Calculated properties

Within r2SCAN, coesite (SiO2) (space group C2/c) (+2.25% biaxial strain in the (001) plane, other dimensions held) is found to have a mean in-plane normal stress in the tension-positive convention of 5.765 GPa.